Task: estimate the CHGNet 0.3.0 (machine-learned potential) result for rhombohedral GaAlP2 (R3m) (-2.4% biaxial strain in the (0001) plane).
Answer: elastic strain energy 6.282 meV atom⁻¹ and mean in-plane stress σ∥ (positive = tensile) -2.105 GPa

Q: What does GGA-PBEsol give for a two-dimensional (2D) nanosheet of Sb (+2% biaxial strain in its plane)?
A: The elastic strain energy is 8.358 meV atom⁻¹ and the mean in-plane stress (σxx + σyy)/2 (negative in compression) is 1.248 N/m.

Task: estimate the MACE-MPA-0 (machine-learned potential) result for Tl (Fm-3m) (+3% shear strain between [001] and [110]).
Answer: elastic strain energy 0.688 meV atom⁻¹ and shear stress τ 0.235 GPa

Q: What does PET-MAD-S 1.6 (machine-learned potential) give for orthorhombic ReBiO4 (Cmcm) (-3% uniaxial strain along [001])?
A: The elastic strain energy is 7.036 meV atom⁻¹ and the uniaxial stress σ (positive in tension) is -5.792 GPa.

Task: estimate the PET-OMat-S (machine-learned potential) result for orthorhombic CdHgS2 (Pmm2) (-3% biaxial strain in the (100) plane).
Answer: elastic strain energy 12.26 meV atom⁻¹ and mean in-plane stress σ∥ (positive = tensile) -2.457 GPa

Task: estimate the PET-OMat-S (machine-learned potential) result for hexagonal Ti2Sn (P63/mmc) (-0.5% biaxial strain in the (0001) plane).
Answer: elastic strain energy 0.865 meV atom⁻¹ and mean in-plane stress σ∥ (positive = tensile) -1.524 GPa

Q: What does PBE+D3(BJ) give for orthorhombic Ga2PAs (Pmn21) (+1% biaxial strain in the (001) plane)?
A: The elastic strain energy is 1.598 meV atom⁻¹ and the mean in-plane stress σ∥ (positive = tensile) is 1.185 GPa.

Task: estimate the PET-OMat-S (machine-learned potential) result for a sheet of Pt3TeSSe4 (+1.6% uniaxial strain along a shortest lattice vector).
Answer: elastic strain energy 1.746 meV atom⁻¹ and uniaxial stress (tension positive) 0.880 N/m

Task: estimate the PET-MAD-S 1.6 (machine-learned potential) result for trigonal Ca2AsCl (P3m1) (-1.5% biaxial strain in the (0001) plane).
Answer: elastic strain energy 2.982 meV atom⁻¹ and mean in-plane stress σ∥ (positive = tensile) -1.090 GPa

Task: estimate the PET-OMAD-S (machine-learned potential) result for trigonal CuAlTe2 (P3m1) (-1% biaxial strain in the (0001) plane).
Answer: elastic strain energy 2.002 meV atom⁻¹ and mean in-plane stress σ∥ (positive = tensile) -1.197 GPa

Task: estimate the GGA-PBEsol result for wurtzite SiC (-1% biaxial strain in the (11-20) plane).
Answer: elastic strain energy 4.078 meV atom⁻¹ and mean in-plane stress σ∥ (positive = tensile) -5.659 GPa

Task: estimate the GGA-PBE result for trigonal WMoN2 (P-3m1) (+2% biaxial strain in the (0001) plane) (remark: doubtful).
Answer: elastic strain energy 15.80 meV atom⁻¹

Task: estimate the PBE+D3(BJ) result for trigonal PbZnSSe (P3m1) (+0.75% uniaxial strain along [1-100]).
Answer: elastic strain energy 0.249 meV atom⁻¹ and uniaxial stress σ (positive in tension) 0.480 GPa

Task: estimate the GGA-PBE result for orthorhombic PtAuSn8 (C222) (-2.4% biaxial strain in the (010) plane).
Answer: elastic strain energy 7.062 meV atom⁻¹ and mean in-plane stress σ∥ (positive = tensile) -2.192 GPa

Q: What does PET-OMat-S (machine-learned potential) give for WGeSi2O8 (C2/m) (+0.5% uniaxial strain along [010])?
A: The elastic strain energy is 0.287 meV atom⁻¹ and the uniaxial stress σ (positive in tension) is 1.984 GPa.

Q: What does PBE+D3(BJ) give for 4H-SnSe2 (-4.5% biaxial strain in the (0001) plane)?
A: The elastic strain energy is 43.40 meV atom⁻¹ and the mean in-plane stress σ∥ (positive = tensile) is -6.503 GPa.

Q: What does GFN1-xTB (tight binding) give for orthorhombic Ti4CN3 (Cmmm) (+3.6% uniaxial strain along [001], other dimensions held)?
A: The elastic strain energy is 14.87 meV atom⁻¹ and the uniaxial stress σ (positive in tension) is 12.49 GPa.

Task: estimate the PET-OMat-S (machine-learned potential) result for tetragonal GeSiO4 (I-4) (+2% uniaxial strain along [001]).
Answer: elastic strain energy 1.014 meV atom⁻¹ and uniaxial stress σ (positive in tension) 1.054 GPa

Q: What does GGA-PBE give for trigonal MgZnO2 (P3m1) (+0.8% uniaxial strain along [0001])?
A: The elastic strain energy is 0.262 meV atom⁻¹ and the uniaxial stress σ (positive in tension) is 0.969 GPa.

Task: estimate the MACE-MPA-0 (machine-learned potential) result for Fe12Pt3Pd (I4/mmm) (+1% uniaxial strain along [001]).
Answer: elastic strain energy 0.199 meV atom⁻¹ and uniaxial stress σ (positive in tension) 0.527 GPa

Task: estimate the MACE-MPA-0 (machine-learned potential) result for Hf2NbTi2C5 (R3m) (+1.5% biaxial strain in the (0001) plane).
Answer: elastic strain energy 8.433 meV atom⁻¹ and mean in-plane stress σ∥ (positive = tensile) 7.754 GPa

Task: estimate the LDA result for orthorhombic CdZnGe4O10 (Amm2) (-1.6% biaxial strain in the (001) plane) (remark: doubtful: it relaxed to a cell whose proportions differ from the given one's by over 8%).
Answer: elastic strain energy 3.988 meV atom⁻¹ and mean in-plane stress σ∥ (positive = tensile) -3.671 GPa

Q: What does r2SCAN+D3(BJ) give for tetragonal Mg2SSe (P-4m2) (-0.8% uniaxial strain along [001])?
A: The elastic strain energy is 0.135 meV atom⁻¹ and the uniaxial stress σ (positive in tension) is -0.219 GPa.

Q: What does optB88-vdW give for γ-GaSe (+2% biaxial strain in the (0001) plane, other dimensions held)?
A: The elastic strain energy is 6.921 meV atom⁻¹ and the mean in-plane stress σ∥ (positive = tensile) is 2.001 GPa.